Calculated properties

Calculations on Ni3RhSe8 (No. 164) with HSE06+D3(BJ) (remark: doubtful: it includes the strain energy of another functional's geometry) yield a formation enthalpy of -0.42 eV/atom.

With r²SCAN+D4, we obtain for CaMg5P4 (No. 164) (remark: doubtful: it includes the strain energy of another functional's geometry) a formation enthalpy of -0.97 eV/atom.

With DFT (LDA), we obtain for TiNbAu (P4/nmm) (remark: doubtful: it includes the strain energy of another functional's geometry) a formation enthalpy of -0.32 eV/atom.

Calculations on AgCu2 (No. 139) with MACE-MPA-0 (machine-learned potential) yield a formation enthalpy of 0.08 eV/atom.

With DFT-HSE06, we obtain for Fe2MnNi2 (No. 166) (remark: doubtful: it includes the strain energy of another functional's geometry) a formation enthalpy of -0.05 eV/atom.

With r²SCAN+D3(BJ), we obtain for CdH10K6Zn (No. 121) a formation enthalpy of -0.30 eV/atom.

With PET-MAD-S 1.6 (machine-learned potential), we obtain for AuAg2SiSe4 (I-42m) a formation enthalpy of -0.20 eV/atom.

Calculations on a sheet of NbCr2Se6 (C2/m) (1 layer) with DFT-r2SCAN (remark: doubtful: it includes the strain energy of another functional's geometry) yield a formation enthalpy of -0.75 eV/atom.

Calculations on Ni2PTe2 (No. 194) with r²SCAN+rVV10 yield a formation enthalpy of -0.27 eV/atom.

With DFT-r2SCAN, we obtain for GeHf2NbSi2Zr3 (No. 38) a formation enthalpy of -0.64 eV/atom.

With DFT-HSE06, we obtain for ordered Ta0.625Nb0.375W (No. 35) a formation enthalpy of -0.04 eV/atom.

Calculations on Co3CuNi3 (No. 176) with DFT-r2SCAN yield a formation enthalpy of 0.05 eV/atom.